Calculated properties

rev-vdW-DF2//r²SCAN+rVV10 run on HfF4 (amorphous), reaction Hf* + 4 F* + 4 Ga(NMe2)3(g) → Hf vacancy + Hf(NMe2)4(g) + 4 GaF(NMe2)2(g) at a top Hf atom (originally bonded to 6 F), cell area 1.39 nm² (remark: r2SCAN+rVV10 missed its lab check on which materials etch; one site of one small amorphous model) finished: overall reaction energy per atom removed = 4.02 eV
rev-vdW-DF2 run on β-Si3N4(0001) with 6.0 NH2 and 6.0 NH per nm², band of the skeletal bend at CH bonded to two C and Ru (mixed with the antisymmetric Ru-C stretch of CH bonded to two C and Ru; one mode per cell) at the reacting site after the step N-H* + Ru(EtCp)(dmpd) → N-Ru(EtCp)* + Hdmpd (dmpd = 2,4-dimethylpentadienyl), 1.5 nm² cell (remark: not checked against measurements; the product may have lower forms) finished: infrared intensity (per cell, field normal to the surface) = 1.0 km/mol
r²SCAN-D4/SMD//B3LYP-D4 run on the aqueous oxidation of the Si-H bond of Si(SiH3)2F-H (a cluster model of silicon) by peracetic acid with HF, 3 further explicit waters, etchant at 1 mol/L, its parts already together, multistep oxidation (remark: this method missed its lab check; in ωB97M-V/SMD it lies below a neighboring minimum, so is no barrier from that side) finished: Gibbs energy of the first transition state relative to the separated reactants (Si-O forms and H transfer, 25 °C) = 27.6 kJ/mol
rev-vdW-DF2 run on surface reaction MoBr4* → MoBr3* + Br* on silicon-terminated tetragonal MoSi2(112) precovered with 4.0 N(CH3)2/nm², A = 1.24 nm² (remark: this method missed its lab check on clean surfaces' barriers; the surface itself rearranges; the layer rearranges into a higher form than its reference, and a lower one may exist; the path may rise further; only an estimate, as no saddle converged) finished: energy of the transition state relative to the gas-phase reactant = 0.32 eV
harmonic transition-state theory on r²SCAN+rVV10//rev-vdW-DF2 run on reaction Al(CH3)2Cl* → Al(CH3)2* + Cl* on Al-terminated θ-CuAl2(001) precovered with 2.2 dmap per nm², 1.83 nm² cell, dmap: 1-dimethylamino-2-propoxide (remark: the same calculation in rev-vdW-DF2 missed its lab check on clean surfaces' barriers; the surface itself rearranges; getting through the layer probably has a higher barrier; may be too fast, as any rise to the separated fragments isn't counted) finished: log10 of the forward rate constant in s⁻¹ (200 °C) = 5.3, log10 of the forward rate constant in s⁻¹ (300 °C) = 6.5, log10 of the forward rate constant in s⁻¹ (400 °C) = 7.3, log10 of the reaction probability per collision from the gas (300 °C, if the layer doesn't block it) = 0.0
PBEsol ΔSCF on r²SCAN geometries run on h-boron nitride, H–vacancy defect pair (H_i–V_N), at the measured lattice, charge 0, atom: B with 1 H at 1.18 Å and 2 N at 1.43 Å, 1.2 Å from the defect (remark: such values missed their lab check, which had only other elements) finished: core-level B 1s binding-energy shift (relative to the perfect crystal) = -0.67 eV
r²SCAN on r²SCAN+rVV10 geometries run on bare (111)-oriented platinum surface, surface Pt atom (bonded to 9 Pt, and to Cl of the adsorbate; level with the adsorbate-free surface's top heavy atom; one of 4 alike) beside the adsorbed product of the step SiH2Cl2 → SiH2Cl* + Cl*, 0.94 nm⁻² coverage (remark: the program warned about the relaxation's electronic state; the product may have lower forms) finished: Bader charge of Pt (ground state) = 0.05 e, Bader charge of Pt (with the core hole, counting its charge) = 0.10 e, range of the initial-state Pt 4f7/2 shifts over the like atoms (highest less lowest) = 0.07 eV
LAK on r²SCAN geometries run on amorphous In-Zn-O with In:Zn = 2:1, Zn atom (bonded to 5 O; 2.36 Å from the defect) at interstitial H (charge -1; as a hydroxyl; nearest metals Zn at 2.1 Å, Zn at 2.4 Å, In at 2.7 Å, In at 2.8 Å and In at 2.9 Å) (remark: such values missed their lab check; a learned potential made the glass; it may ionize in a larger cell; metals trap two of the electrons, and in HSE06 such forms are almost never as stable as charge +1) finished: quadrupole coupling C_Q of ⁶⁷Zn = 20.5 MHz
DFT-r2SCAN run on a-InGaZnO (In:Ga:Zn = 1:4:1), Ga atom (bonded to 4 O and 1 H; to 5 O without the defect; 1.78 Å from the defect) at an O vacancy holding two H (charge +2; as one H on metal and a hydroxyl; the missing O was bonded to 1 In, 1 Ga and 1 Zn; nearest metals Ga at 2.1 Å, Zn at 2.2 Å, In at 2.7 Å, Ga at 2.8 Å and Zn at 3.1 Å) (remark: not checked against measurements; a learned potential made the glass; without the cell's charged background, about 0.2 eV higher per unit of positive charge; with the core hole its sign may differ) finished: initial-state Ga 1s binding-energy shift (relative to its element's mean in the defect-free film) = 0.38 eV, initial-state Ga 1s binding-energy shift (relative to the same atom without the defect) = 0.44 eV
RPBE run on Mo3Al (Pm-3n), Cr3Si prototype, fully relaxed shear in the (001)[110] slip system finished: true shear stress (at 21% shear strain) = 17.6 GPa, true shear stress (at 24.5% shear strain) = 19.1 GPa, true shear stress (at 28% shear strain) = 20.1 GPa, true shear stress (at 31.5% shear strain) = 20.3 GPa, true shear stress (at 35% shear strain) = 19.6 GPa
TASK run on V_As defect in the vicinity of the interface between HfO2 and the Ga-terminated (001) surface of GaAs, IF 1, upper cation-terminated (001) GaAs face against HfO2, depth 1.8 Å in GaAs, NN: 4 Ga (remark: one site in one model; shallow levels aren't counted; the defect moves or rebonds away from this site) finished: stable charge with the Fermi level at the VBM of GaAs = 1 e, stable charge with the Fermi level at the CBM of GaAs = -3 e
r²SCAN-D4/SMD//B3LYP-D4 run on Si–N bond cleavage in Si(NH2)3-NH2 (silicon nitride cluster model) via acid hydrolysis with aqueous H3O⁺, 6 added explicit waters, c(etchant) = 1 mol/L, along the associative path (remark: this method missed its lab check) finished: Gibbs energy of the reactant complex relative to the separated reactants (25 °C) = -28.2 kJ/mol, Gibbs energy of the first transition state relative to the separated reactants (Si-O forms, 25 °C) = -10.7 kJ/mol, Gibbs energy of the first intermediate relative to the separated reactants (adduct, 25 °C) = -37.5 kJ/mol, Gibbs energy of the second intermediate relative to the separated reactants (adduct, 25 °C) = -31.4 kJ/mol, Gibbs energy of the third intermediate relative to the separated reactants (adduct, 25 °C) = -96.4 kJ/mol, Gibbs energy of the fourth transition state relative to the separated reactants (Si-N breaks, 25 °C) = -57.1 kJ/mol
ωB97M-V/C-PCM//B3LYP-D4 run on aqueous-phase reaction [SiF3(SiH2BH3)]⁻ + HF → [SiH3(BH3)]⁻ + SiF4, 1 molar in pure water, molecules treated as undissociated, explicit solvent omitted (remark: checked against only a few measurements; continuum solvation is poor at so high a charge) finished: Gibbs energy of reaction at 25 °C = -105.6 kJ/mol
DFT-r2SCAN run on Ga2O3 in the amorphous state, O atom (bonded to 3 Ga; 3.69 Å from the defect) at interstitial H (charge -1; as a hydroxyl; nearest metals Ga at 2.4 Å, Ga at 2.6 Å, Ga at 2.6 Å, Ga at 2.7 Å and Ga at 2.8 Å) (remark: such values missed their lab check; a learned potential made the glass; metals trap two of the electrons; includes a lasting rearrangement of the glass) finished: quadrupole coupling C_Q of ¹⁷O = 5.45 MHz, field-gradient asymmetry η = 0.15
r²SCAN+rVV10 run on N2 adsorbed on amorphous HfO2 with 6.7 F per nm², coverage 0.84 per nm², intact (remark: one small patch, and a learned potential made the glass; the surface is metastable, as it has a lower form) finished: shortest bond from adsorbate N to surface Hf = 2.53 Å, largest change in N-N bond length on adsorption = -0.002 Å
r²SCAN+rVV10 run on MgSiO3 in the amorphous state, one triplet O2 molecule, at one cell's bottleneck, in a ring of 2 Mg, 4 Si and 6 O atoms, centred 2 Å from the nearest atom of the undisturbed glass, closest contact O to O 2.31 Å (remark: a learned potential made the glass; bonds of the glass change; the search can miss sites where the gas takes an electron or reacts; a lower path may be missing) finished: length of the hop over the barrier = 1.4 Å, largest net move of an atom of the glass in the hop over the barrier = 0.3 Å, barrier of that single hop from its shallower side (at coarser settings) = 0.00 eV, barrier of that single hop from its deeper side (at coarser settings) = 0.45 eV